First-principles data

Crystal, Symmetry, Method, Result
Sr2ZrPt4Sn3, P-4m2, r²SCAN, nearest neighbours (Pt–Sn) 2.64 Å; nearest neighbours (Zr–Pt) 2.73 Å; nearest neighbours (Sr–Pt) 3.46 Å
YRhH6, R-3m, r²SCAN, nearest neighbours (Rh–H) 1.63 Å; nearest neighbours (Y–H) 2.44 Å
InAl4Sb5, Imm2, r²SCAN+rVV10, nearest neighbours (Al–Sb) 2.66 Å; nearest neighbours (In–Sb) 2.79 Å
Y5AuTe4, I4/m, r²SCAN+rVV10, nearest neighbours (Y–Au) 2.83 Å; nearest neighbours (Y–Te) 3.07 Å
Sc5HfZn4, P4/mmm, r²SCAN, nearest neighbours (Sc–Zn) 2.87 Å; nearest neighbours (Sc–Hf) 3.19 Å
rhombohedral As2Au3Na2Rb, "R-3m, rhombohedral", r²SCAN+rVV10, nearest neighbours (Au–As) 2.52 Å; nearest neighbours (Na–As) 3.05 Å; nearest neighbours (Rb–As) 3.64 Å
tetragonal RhSr2Zn5, "I4mm, tetragonal", r²SCAN, nearest neighbours (Rh–Zn) 2.46 Å; nearest neighbours (Zn–Zn) 2.55 Å; nearest neighbours (Sr–Zn) 3.19 Å
monoclinic Br2I2Np, "P2/m, monoclinic", r²SCAN+rVV10, nearest neighbours (Np–Br) 2.85 Å; nearest neighbours (Np–I) 2.89 Å
Mg3AuIn, Pm-3m, r²SCAN, nearest neighbours (Mg–Au) 2.85 Å; nearest neighbours (Mg–In) 3.02 Å; nearest neighbours (Mg–Mg) 3.08 Å
trigonal F6H6HfO2, "P-3m1, trigonal", r²SCAN+rVV10, nearest neighbours (O–H) 1.02 Å; nearest neighbours (H–F) 1.45 Å; nearest neighbours (Hf–F) 2.00 Å
triclinic FeLi4O12SbW2, "P1, triclinic", r²SCAN+U, nearest neighbours (W–O) 1.85 Å; nearest neighbours (Li–O) 1.91 Å; nearest neighbours (Sb–O) 1.94 Å; nearest neighbours (Fe–O) 1.95 Å
Dy2Cu2In, P4/mbm, r²SCAN, nearest neighbours (Cu–Cu) 2.53 Å; nearest neighbours (Dy–Cu) 2.87 Å; nearest neighbours (Cu–In) 2.99 Å
Na8As2Se, C2/m, r²SCAN+rVV10, nearest neighbours (Na–Se) 2.84 Å; nearest neighbours (Na–As) 2.91 Å
CoNi2InC, P4/mmm, r²SCAN, nearest neighbours (Co–C) 1.90 Å; nearest neighbours (Ni–C) 1.93 Å; nearest neighbours (Ni–In) 2.71 Å
tetragonal Br6K2W, "I4/m, tetragonal", r²SCAN+U+rVV10, nearest neighbours (W–Br) 2.53 Å; nearest neighbours (K–Br) 3.39 Å
MnRhGe, P63/mmc, r²SCAN, nearest neighbours (Rh–Ge) 2.46 Å; nearest neighbours (Mn–Mn) 2.75 Å
monoclinic C4H7O3N, "Pc, monoclinic", r²SCAN+rVV10, nearest neighbours (H–N) 1.02 Å; nearest neighbours (H–O) 1.02 Å; nearest neighbours (C–H) 1.09 Å; nearest neighbours (C–O) 1.22 Å
triclinic C12H8O3, "P-1, triclinic", r²SCAN+rVV10, nearest neighbours (C–H) 1.08 Å; nearest neighbours (C–O) 1.22 Å; nearest neighbours (C–C) 1.36 Å
C6H16CoN10O8, P-1, r²SCAN+rVV10, nearest neighbours (O–H) 0.98 Å; nearest neighbours (N–H) 1.02 Å; nearest neighbours (C–H) 1.09 Å; nearest neighbours (C–O) 1.25 Å; nearest neighbours (N–N) 1.28 Å; nearest neighbours (C–N) 1.33 Å
pentahydrite (MgSO4·5H2O), -, r²SCAN+rVV10, nearest neighbours (H–O) 0.97 Å; nearest neighbours (S–O) 1.47 Å; nearest neighbours (Mg–O) 2.02 Å
triclinic F19O5V6, "P1, triclinic", r²SCAN+U+rVV10, nearest neighbours (V–O) 1.60 Å; nearest neighbours (V–F) 1.73 Å
ScNiRu2B, P4/mmm, r²SCAN, nearest neighbours (Ni–B) 1.91 Å; nearest neighbours (Ru–B) 2.06 Å; nearest neighbours (Sc–Ru) 2.81 Å
hexagonal RhScZn, "P-62m, hexagonal", r²SCAN, nearest neighbours (Rh–Zn) 2.60 Å; nearest neighbours (Sc–Rh) 2.77 Å
tetragonal Cl2Cu2O5Te2, "P-4, tetragonal", r²SCAN, nearest neighbours (Te–O) 1.88 Å; nearest neighbours (Cu–O) 1.94 Å; nearest neighbours (Cu–Cl) 2.22 Å